Calculations on the reaction P-O + NH3 → P-NH2 + H-O of one molecule with one P-O bond in P2O5-SiO2 glass with an atomic ratio Si:P of 8:1 (model composition Si32P4O74) (attack on P in one PO4 unit, breaking a representative 1.55 Å bond to the O that bridges 1 P and 1 Si at 147°) with r2SCAN+rVV10 (remark: the glass is a bond-switching model) yield a zero-point correction to the energy of the molecule beside the bond before it reacts (relative to the free gas and the empty glass) of 0.10 eV, a zero-point correction to the transition-state energy (relative to the free gas and the empty glass) of 0.08 eV and a zero-point correction to the reaction energy (from the free gas and the empty glass) of 0.12 eV. Calculations on the reaction Si-CH3 + H2 → Si-H + CH4 of one molecule with one Si-CH3 bond in amorphous carbon-doped silicon oxide (SiCOH) with a methyl/Si molar ratio of two thirds (represented by Si27C18O45H54) (for one 1.84 Å Si–C bond selected for low product energy, attacked Si coordinated by 3 O and 1 C, leaving C by 3 H and 1 Si, at 107°, 112° and 113° to the breaking bond) with r2SCAN+rVV10 (remark: the glass is a bond-switching model) yield a zero-point correction to the energy of the molecule beside the bond before it reacts (relative to the free gas and the empty glass) of 0.06 eV and a zero-point correction to the reaction energy (from the free gas and the empty glass, with the by-product removed to the gas) of 0.16 eV. With r2SCAN+rVV10, we obtain for the reaction Si-H + CH3OH → Si-OCH3 + H2 of one molecule with one Si-H bond in hydrogenated amorphous silicon carbonitride (SiCN:H) with 39% H (modelled as Si36N22C28H54) (at one 1.49 Å bond picked for a low product, with the attacked Si bonded to 1 H, 1 N and 2 C, and the leaving H to 1 Si) (remark: the glass is a bond-switching model) a zero-point correction to the energy of the molecule beside the bond before it reacts (relative to the free gas and the empty glass) of 0.04 eV, a zero-point correction to the transition-state energy (relative to the free gas and the empty glass) of -0.06 eV and a zero-point correction to the reaction energy (from the free gas and the empty glass, with the by-product removed to the gas) of -0.21 eV. Calculations on the reaction Si-N + NH3 → Si-NH2 + H-N of one molecule with one Si-N bond in amorphous SiBCN (hydrogen content 8 at.%, cell composition Si28B24N54C8H10) (for a single 1.71 Å bond selected for its low transition-state energy, attacked Si coordinated by 2 N and 1 C, leaving N by 3 Si at 112° and 114° to that bond) with r2SCAN+rVV10 (remark: the glass is a bond-switching model; this glass's gap and easiest reactions may be those of defects) yield a zero-point correction to the energy of the molecule beside the bond before it reacts (relative to the free gas and the empty glass) of 0.15 eV. With r2SCAN+rVV10, we obtain for the reaction Si-O + HF → Si-F + H-O of one molecule with one Si-O bond in fluorosilicate glass (SiOF) with 7% F (modelled as Si36F8O68) (at one 1.62 Å bond picked for a low transition state, with the attacked Si bonded to 1 F and 3 O, and the leaving O to 2 Si at an angle of 122° to the bond) (remark: the glass is a bond-switching model) a zero-point correction to the energy of the molecule beside the bond before it reacts (relative to the free gas and the empty glass) of 0.08 eV. With r2SCAN+rVV10, we obtain for the reaction Si-C + HF → Si-F + H-C of one molecule with one Si-C bond in amorphous Si46N32C26H28 (SiCN:H, [H] = 21 at.%) (one representative site: d(Si–C) = 1.88 Å, attacked Si neighbors 4 C, leaving C neighbors 1 H + 3 Si, ∠Si–C–X = 92°, 113°, 137° from this bond) (remark: the glass is a bond-switching model; this glass's gap and easiest reactions may be those of defects) a zero-point correction to the energy of the molecule beside the bond before it reacts (relative to the free gas and the empty glass) of 0.05 eV and a zero-point correction to the reaction energy (from the free gas and the empty glass) of 0.10 eV. Calculations on the reaction Si-C + H2O → Si-OH + H-C of one molecule with one Si-C bond in SiCO glass without hydrogen (carbon content 9 at.%, represented by Si42C10O64) (at a representative 1.87 Å Si–C bond, with the attacked Si coordinated by 2 O and 2 C, and the leaving C by 4 Si at 101°, 105° and 127° to that bond) with r2SCAN+rVV10 (remark: the glass is a bond-switching model) yield a zero-point correction to the energy of the molecule beside the bond before it reacts (relative to the free gas and the empty glass) of 0.12 eV, a zero-point correction to the transition-state energy (relative to the free gas and the empty glass) of 0.00 eV and a zero-point correction to the reaction energy (from the free gas and the empty glass) of 0.15 eV. Calculations on the reaction Si-O + HBr → Si-Br + H-O of one molecule with one Si-O bond in organosilicate glass (SiCOH) with one methyl group to each Si (modelled as Si22C22O33H66) (at one 1.64 Å bond picked for a low transition state, with the attacked Si bonded to O at 1.61, O at 1.64, O at 1.64 and C at 1.84 Å, and the leaving O to 2 Si at an angle of 127° to the bond) with r2SCAN+rVV10 (remark: the glass is a bond-switching model) yield a zero-point correction to the energy of the molecule beside the bond before it reacts (relative to the free gas and the empty glass) of 0.04 eV and a zero-point correction to the reaction energy (from the free gas and the empty glass) of 0.13 eV. With r2SCAN+rVV10, we obtain for the reaction Si-H + H2S → Si-SH + H2 of one molecule with one Si-H bond in SiN:H (amorphous, H content 20 at.%, model Si44N62H26) (at one Si–H bond of length 1.48 Å chosen for a low saddle-point energy, with nearest neighbours 1 H and 3 N for the attacked atom and 1 Si for the leaving atom) (remark: the glass is a bond-switching model) a zero-point correction to the energy of the molecule beside the bond before it reacts (relative to the free gas and the empty glass) of 0.06 eV. With r2SCAN+rVV10, we obtain for the reaction Si-O + HF → Si-F + H-O of one molecule with one Si-O bond in Si36O75H6 model of amorphous SiO2 with a 1:6 OH-to-Si ratio (attack at the Si of one SiO4 unit, 1.62 Å bond taken as typical, leaving O shared by 2 Si with a bridging angle of 142°) (remark: the glass is a bond-switching model) a zero-point correction to the energy of the molecule beside the bond before it reacts (relative to the free gas and the empty glass) of 0.08 eV, a zero-point correction to the transition-state energy (relative to the free gas and the empty glass) of 0.02 eV and a zero-point correction to the reaction energy (from the free gas and the empty glass) of 0.10 eV. Calculations on the reaction B-O + H2O → B-OH + H-O of one molecule with one B-O bond in borophosphosilicate glass (Si28B6P4O75, B:P:Si = 3:2:14) (single site picked for low TS energy, d(B–O) = 1.36 Å, attacked B coordination 3 O, leaving O coordination 1 B + 1 Si, ∠B–O–Si = 160°) with r2SCAN+rVV10 (remark: the glass is a bond-switching model) yield a zero-point correction to the energy of the molecule beside the bond before it reacts (relative to the free gas and the empty glass) of 0.11 eV, a zero-point correction to the transition-state energy (relative to the free gas and the empty glass) of 0.00 eV and a zero-point correction to the reaction energy (from the free gas and the empty glass) of 0.13 eV. Calculations on the reaction B-O + HF → B-F + H-O of one molecule with one B-O bond in borosilicate glass with four B to 15 Si (modelled as Si30B8O72) (at one 1.36 Å bond picked as typical, with the attacked B bonded to 3 O, and the leaving O to 1 B and 1 Si at an angle of 125° to the bond) with r2SCAN+rVV10 (remark: the glass is a bond-switching model) yield a zero-point correction to the energy of the molecule beside the bond before it reacts (relative to the free gas and the empty glass) of 0.07 eV. With r2SCAN+rVV10, we obtain for the reaction Si-O + H2O → Si-OH + H-O of one molecule with one Si-O bond in Si4O5N2 (amorphous) (attack at the Si of one SiO4 unit, 1.62 Å bond taken as typical, leaving O shared by 2 Si with a bridging angle of 128°) (remark: a learned potential made the glass) a zero-point correction to the energy of the molecule beside the bond before it reacts (relative to the free gas and the empty glass) of 0.10 eV. Calculations on the reaction Si-O + H2 → Si-H + H-O of one molecule with one Si-O bond in amorphous SiOCN (hydrogen content 11 at.%, cell composition Si40O40N18C10H14) (scission of a representative 1.63 Å bond, with 3 O and 1 C around the attacked silicon and 2 Si subtending 160° at the leaving oxygen) with r2SCAN+rVV10 (remark: the glass is a bond-switching model) yield a zero-point correction to the energy of the molecule beside the bond before it reacts (relative to the free gas and the empty glass) of 0.11 eV, a zero-point correction to the transition-state energy (relative to the free gas and the empty glass) of 0.19 eV and a zero-point correction to the reaction energy (from the free gas and the empty glass) of 0.26 eV. With r2SCAN+rVV10, we obtain for the reaction Ti-O + H2 → Ti-H + H-O of one molecule with one Ti-O bond in TiO2 (amorphous) (one representative bond, d(Ti–O) = 1.92 Å, forming ∠Ti–O–Ti = 102° and 160°, attacked Ti bound to 6 O, leaving O to 3 Ti) (remark: a learned potential made the glass) a zero-point correction to the energy of the molecule beside the bond before it reacts (relative to the free gas and the empty glass) of 0.16 eV.